Simulation summary

At the HISS + transition-state theory with a kT/h prefactor level, an O vacancy near the interface of Al2O3 on As-terminated In0.5Ga0.5As(001) (1.8 Å into the amorphous Al2O3 from interface 1, the upper As-terminated (001) face of In0.5Ga0.5As against Al2O3, total charge +1, reaction: H in the O vacancy → the vacancy + H on a nearby anion) (remark: one path at one site in one model; an end point may not be fully relaxed; may include a change elsewhere in the stack; more than one step, with one saddle converged; not checked against measurements) shows a log10 of the zero-point-corrected forward rate per second (at 125 °C) of -4.5 and a log10 of the zero-point-corrected forward rate per second (at 400 °C) of 2.9.

According to RPBE + transition-state theory with a kT/h prefactor, an oxygen vacancy close to the Si(001)–SiO₂ interface in structural model 2 (1.4 Å into the Si from interface 1, total charge 0, reaction: Si-Si + HF → Si-F + H-Si) (remark: one path at one site in one model; may include a change elsewhere in the stack; not checked against measurements) has a log10 of the zero-point-corrected forward rate per second (at 125 °C) of -2.2, a log10 of the zero-point-corrected forward rate per second (at 400 °C) of 4.2, a log10 of the zero-point-corrected reverse rate per second (at 125 °C) of -6.1 and a log10 of the zero-point-corrected reverse rate per second (at 400 °C) of 1.9.

According to HSE06 + transition-state theory with a kT/h prefactor, an O vacancy near the interface of SiO2 on the polar faces of 4H-SiC (0.4 Å into the amorphous SiO2 from interface 2, the C face, (000-1), of 4H-SiC against SiO2, total charge +1, reaction: among the atoms of Si-H-C, a step that breaks C-H and forms C-Si and O-H) (remark: one path at one site in one model; a more direct path may be much lower; not checked against measurements) has a log10 of the zero-point-corrected forward rate per second (at 125 °C) of -6.3 and a log10 of the zero-point-corrected forward rate per second (at 400 °C) of 1.8.

According to r²SCAN + transition-state theory with a kT/h prefactor, a germanium dangling bond back-bonded to three germanium atoms near the interface of GeO₂ with Ge(001) (model #2) (2.3 Å into the Ge from interface 1, total charge 0, reaction: Ge• + H2 → Ge-H + H) (remark: one path at one site in one model; the released atom ends up bonded, not free; not checked against measurements) has a log10 of the zero-point-corrected forward rate per second (at 125 °C) of 0.3 and a log10 of the zero-point-corrected forward rate per second (at 400 °C) of 5.7.

According to HISS + transition-state theory with a kT/h prefactor, a Ga dangling bond (backed by three N) near the interface of Si3N4 on the polar faces of GaN (0.6 Å into the GaN from interface 1, the Ga face, (0001), of GaN against Si3N4, total charge 0, reaction: Ga-H + H′2 → Ga-H′ + HH′) (remark: one path at one site in one model; the H2 is bound to the site; not checked against measurements) has a log10 of the zero-point-corrected forward rate per second (at 125 °C) of 3.3 and a log10 of the zero-point-corrected forward rate per second (at 400 °C) of 7.4.

At the RPBE + transition-state theory with a kT/h prefactor level, Si dangling bond (two Si and one O back bonds) near the interface of HfO₂ on Si(001) with a SiO₂ interlayer (0.6 Å into the Si from interface 1, the upper (001) face of Si against SiO2, total charge 0, reaction: Si-H + HF → Si-F + H2) (remark: one path at one site in one model; not checked against measurements) shows a log10 of the zero-point-corrected forward rate per second (at 125 °C) of 6.7, a log10 of the zero-point-corrected forward rate per second (at 400 °C) of 9.5, a log10 of the zero-point-corrected reverse rate per second (at 125 °C) of -20.6 and a log10 of the zero-point-corrected reverse rate per second (at 400 °C) of -6.7.

According to HISS + transition-state theory with a kT/h prefactor, a regular Hf-O bond near the interface of monoclinic HfO2(001) on amorphous SiO2 (0.3 Å into the monoclinic HfO2 from interface 1, total charge 0, reaction: Hf-O + NH3 → Hf-NH2 + H-O) (remark: one path at one site in one model; not checked against measurements) has a log10 of the zero-point-corrected forward rate per second (at 125 °C) of -16.1, a log10 of the zero-point-corrected forward rate per second (at 400 °C) of -4.0, a log10 of the zero-point-corrected reverse rate per second (at 125 °C) of 2.3 and a log10 of the zero-point-corrected reverse rate per second (at 400 °C) of 6.9.

At the HISS + transition-state theory with a kT/h prefactor level, normal O site near the interface of an amorphous SiO₂ film on amorphous InGaZnO₄ (0.3 Å into the amorphous SiO2 from interface 1, total charge +1, reaction: O-H → H on another O, sought towards the channel's middle) (remark: one path at one site in one model; not checked against measurements) shows a log10 of the zero-point-corrected forward rate per second (at 125 °C) of 6.6, a log10 of the zero-point-corrected forward rate per second (at 400 °C) of 9.4, a log10 of the zero-point-corrected reverse rate per second (at 125 °C) of -0.9 and a log10 of the zero-point-corrected reverse rate per second (at 400 °C) of 5.0.